{"compound": "ordered Cd₀.₅Zn₀.₅S₀.₇₅Te₀.₂₅", "space_group": "R3m, rhombohedral", "system": "-3% biaxial strain in the (0001) plane, other dimensions held", "method": "HSE", "calculated energy band gap [eV]": 0.42}